- Zr₃Pt₂AuAl₃ [P6̄2m]: PET-MAD-S 1.6 (machine-learned potential) (remark: doubtful: it relaxed to a cell whose proportions differ from the given one's by over 8%) E_form -0.97 eV/atom
- TaOsSb [F4̄3m], (110) surface, 6.5 Å thick film: r²SCAN+SOC work function Φ 4.34 eV
- Pt6Pd4Si5 [C2], Co substituting for Pt (site 5 of 6), 1 in 12: r²SCAN+rVV10 D(E) averaged from about 0.4 eV below to about 0.4 eV above EF 0.339 states/eV per atom
- In₇GaTe₃Se₅ [P3m1], neutral In monovacancy (V_In) (site 1 of 7), supercell size: 48 atoms: SOGGA11 (remark: doubtful) net magnetic moment of the simulation cell (spin only) 0.323 μ_B, maximum local spin moment 0.029 μ_B
- Rh₂In₅ [C2/m], (110) surface, 11.1 Å thick film: HSE06 work function Φ 4.20 eV
- Ba₃SrSeTe₃ [Amm2]: PBEsol S-wave velocity of the polycrystalline material 1.954 km s⁻¹, Debye temperature from elastic constants 191.0 K
- In₆NP₄As [P3m1], Ge replacing In (Ge_In) (site 2 of 6), 1-in-18 replacement: PET-MAD-S 1.6 (machine-learned potential) substitution energy 0.84 eV
- Pt16Au2Ag9 [Cm], middle pair: HISS (remark: doubtful: it includes the strain energy of another functional's geometry) pair association energy (negative favors association) 0.043 eV
- Hf₄ZrSe₈Te₂ [Cm]: HSE06+D3(BJ) theoretical band-gap energy 0.36 eV
- VGe₂ (vanadium digermanide) [I4/mmm], (100) surface, 4.9 Å thick film: PBEsol work function Φ 4.66 eV
- BaCaMgAu₂ [I4̄m2], neutral Au monovacancy (V_Au), relative to the pure elements, supercell of 25 atoms: r²SCAN+SOC (remark: doubtful: it includes the strain energy of another functional's geometry) formation enthalpy 1.80 eV
- TiIrSi [Pnma]: r2SCAN E_form -1.07 eV/atom
- NbW₃S₇Te [P3m1], P replacing S (P_S) (site 4 of 7), 1-in-21 replacement: LDA (remark: doubtful: it includes the strain energy of another functional's geometry) substitution energy 1.75 eV
- CoPt₃ [Pmmm], (110) surface, 4.4 Å thick film: r2SCAN net magnetic moment μ 0.77 Bohr magnetons per atom
- Nb₂MoZn [P4/mmm], (110) surface, 9.2 Å thick film: r²SCAN+SOC (remark: doubtful: it includes the strain energy of another functional's geometry) surface energy σ 2.32 J m⁻²
- CsAlSe₂ [C2/c], (001) surface, 16.6 Å thick film: HSE06 theoretical smallest direct gap 3.528 eV
- Rb₃FeO₃ [C2/m], Cd replacing Fe (Cd_Fe), 1-in-4 replacement: PBEsol substitution energy 1.44 eV
- Hf₂Zn₂Ga [P4/mbm]: r2SCAN D(E) averaged from about 0.4 eV below to about 0.4 eV above EF 0.420 states/eV per atom
- Mg2CuAl [P4mm], (110) surface, 4.2 Å film: r2SCAN work function Φ 3.99 eV
- Zr₃GeSi [Cmmm]: LDA D(E) averaged from about 0.4 eV below to about 0.4 eV above EF 0.732 states/eV per atom
- LaZrPd₂ [P4/mmm]: r²SCAN+rVV10 D(E) averaged from about 0.2 eV below to about 0.2 eV above EF 0.824 states/eV per atom, average vF 4.247 10⁵ m/s
- IrCu3 [R-3m]: r2SCAN E_form 0.06 eV/atom
- ZnIn2GeO6 [R3]: HSE06 theoretical widest gap in the density of states around EF 3.244 eV, theoretical HOMO-LUMO energy gap ΔEHL 3.244 eV
- YAu₃Ga₂ [C2/m], (110) surface, 8.5 Å thick film: HSE06 (remark: doubtful: it includes the strain energy of another functional's geometry) surface energy σ 1.10 J m⁻²
- MgHgS₂ [R3̄m], I replacing S (I_S), 1-in-14 replacement: r2SCAN substitution energy 1.47 eV
- Mo₂Ru₃Co₃ [P6̄m2], Cr replacing Mo (Cr_Mo) (site 2 of 2), 1-in-6 replacement: PBEsol substitution energy 0.45 eV
- LaZnGa3 [P21/m], (001) surface, 22.8 Å film: PBEsol ⟨dNN⟩ 2.629 Å, geometric slab thickness excluding atomic radii 21.22 Å, separation of the closest pair of atoms 2.440 Å
- Sc₃S₂ [R3̄m], (112̄0) surface, 5.3 Å thick film: PBEsol D(E) averaged from about 0.2 eV below to about 0.2 eV above EF 1.046 states/eV per atom
- KBa2TlI6 [R3], neutral Ba vacancy (site 1 of 2), 30-atom cell: r²SCAN+D3(BJ) net magnetic moment of the simulation cell (spin only) 2 μ_B, maximum local spin moment 0.230 μ_B
- Ag₅ZnP [P4/mmm]: r2SCAN a 4.273 Å, lattice parameter c 6.701 Å, ρ_calc 8.625 g/cc, ⟨dNN⟩ 2.672 Å, average nearest-neighbor distance around P (CN = 8) 2.610 Å
- MgCd₄S₅ [Cm], P replacing S (P_S) (site 2 of 5), 1-in-15 replacement: PBEsol theoretical widest gap in the density of states around EF 1.051 eV, theoretical HOMO-LUMO energy gap ΔEHL 0.000 eV
- SrInAlGe₂ [P3m1], (112̄0) surface, 8.7 Å thick film: optB88-vdW E_vac − E_VBM 3.78 eV